Computed values

DFT (r2SCAN) run on Mo₂O₇Zn (space group P2₁) finished: Kurtz–Perry effective second-harmonic generation coefficient dKP = 1.40 pm/V, maximum SHG coefficient d for parallel pump and harmonic polarizations = 2.72 pm/V, nonlinear optical Miller delta δM = 0.083 pm/V
DFT (r2SCAN) run on AsCa₂MgP (space group Cmc2₁) finished: Kurtz–Perry effective second-harmonic generation coefficient dKP = 4.86 pm/V, maximum SHG coefficient d for parallel pump and harmonic polarizations = 8.63 pm/V, nonlinear optical Miller delta δM = 0.018 pm/V